* SnPdPtRh (Pmmm), neutral platinum vacancy defect, supercell of 32 atoms: r²SCAN+SOC density of states within about 0.4 eV of the Fermi energy 0.750 states/eV per atom
* FeCr$_{7}$ (R$\bar{3}$m): DFT (PBEsol) density of states within about 0.4 eV of the Fermi energy 0.993 states/eV per atom, spin polarization ratio near the Fermi energy 12.39 %, largest local magnetic moment (spin contribution) 1.392 Bohr magnetons
* Hf$_{3}$Si$_{2}$ (P4/mbm), tin substitutional on silicon, substitution level 1/12: OFR2 density of states within about 0.4 eV of the Fermi energy 0.657 states/eV per atom
* La2YNi (P4mm): BEEF-vdW density of states within about 0.4 eV of the Fermi energy 1.384 states/eV per atom
* FeMn$_{4}$Ge$_{3}$ (P$\bar{3}$1m): HSE03 density of states within about 0.4 eV of the Fermi energy 0.325 states/eV per atom, spin polarization ratio near the Fermi energy -23.92 %, largest local magnetic moment (spin contribution) 3.798 Bohr magnetons
* Y2PdAu3Ga4 (C222): SCAN+rVV10 density of states within about 0.4 eV of the Fermi energy 0.432 states/eV per atom
* AlPdPt$_{6}$ (P4/mmm): r²SCAN+rVV10 density of states within about 0.4 eV of the Fermi energy 0.887 states/eV per atom
* ordered Fe$_{3}$Ni$_{4}$Al$_{0.5}$Ga$_{0.5}$ (Cmmm): HISS (remark: doubtful: the cells may be in different spin or electronic states, so their differences needn't come from the stated change) density of states within about 0.4 eV of the Fermi energy 0.303 states/eV per atom, spin polarization ratio near the Fermi energy -29.94 %, largest local magnetic moment (spin contribution) 3.346 Bohr magnetons
* InPdCa (P31m), neutral hydrogen interstitial defect, supercell of 27 atoms: DFT (PBEsol) density of states within about 0.4 eV of the Fermi energy 0.510 states/eV per atom
* Pd$_{3}$Pt (P$\bar{6}$m2): r2SCAN meta-GGA density of states within about 0.4 eV of the Fermi energy 1.667 states/eV per atom
* Zn$_{3}$PtSc$_{3}$Si$_{2}$ (P31m), neutral scandium vacancy defect, supercell of 27 atoms: HSE06 hybrid DFT density of states within about 0.4 eV of the Fermi energy 0.322 states/eV per atom
* CoTiSi (P2$_{1}$/m): HSE06 hybrid DFT density of states within about 0.4 eV of the Fermi energy 0.477 states/eV per atom
* AlCuTi$_{6}$ (P$\bar{6}$m2), neutral titanium interstitial, supercell of 24 atoms: HSE06 hybrid DFT density of states within about 0.4 eV of the Fermi energy 0.732 states/eV per atom
* majindeite (Mo$_{3}$Mg$_{2}$O$_{8}$): DFT (PBEsol) (remark: doubtful: this method may have relaxed the cell to another structure than the given one) density of states within about 0.4 eV of the Fermi energy 0.078 states/eV per atom
* tetragonal RuSrO$_{3}$ (I4/mcm), iridium substitutional on ruthenium, substitution level 1/8: vdW-DF-cx density of states within about 0.4 eV of the Fermi energy 0.597 states/eV per atom, spin polarization ratio near the Fermi energy -14.98 %, net spin magnetization integrated over the cell 11.77 Bohr magnetons, largest local magnetic moment (spin contribution) 1.119 Bohr magnetons
* TiCo6Si6 (P-31m), Sb substituting for Si (site 1 of 3), 1 in 18: TM density of states within about 0.4 eV of the Fermi energy 0.595 states/eV per atom, spin polarization ratio near the Fermi energy -3.14 %, largest local magnetic moment (spin contribution) 0.288 Bohr magnetons
* Pt5AlSn (P4/mmm), neutral Al vacancy, 28-atom cell: WC density of states within about 0.4 eV of the Fermi energy 0.709 states/eV per atom
* Pd3Ag5 (Cmmm), Au substituting for Ag (site 2 of 3), 1 in 20: MS-PBEl density of states within about 0.4 eV of the Fermi energy 0.451 states/eV per atom
* PdPt$_{2}$Ti$_{2}$ (P4/mbm): r2SCAN meta-GGA density of states within about 0.4 eV of the Fermi energy 0.619 states/eV per atom
* BaNi4Ga6 (P-6m2), neutral H interstitial, 33-atom cell: AM05 density of states within about 0.4 eV of the Fermi energy 0.413 states/eV per atom
* Pd2Sn (Pnma), Ga substituting for Sn, 1 in 8: r2SCAN meta-GGA density of states within about 0.4 eV of the Fermi energy 0.315 states/eV per atom
* fluorite-type PtSn2 (Fm-3m), Cd substituting for Pt, 1 in 8: r2SCAN meta-GGA (remark: doubtful) density of states within about 0.4 eV of the Fermi energy 0.403 states/eV per atom
* AlCuPt$_{2}$ (P4/mmm), indium substitutional on copper, substitution level 1/8: rev-vdW-DF2 density of states within about 0.4 eV of the Fermi energy 0.218 states/eV per atom
* Fe$_{3}$N$_{2}$ (Pnma): r2SCAN meta-GGA density of states within about 0.4 eV of the Fermi energy 0.551 states/eV per atom, spin polarization ratio near the Fermi energy -19.67 %, largest local magnetic moment (spin contribution) 3.065 Bohr magnetons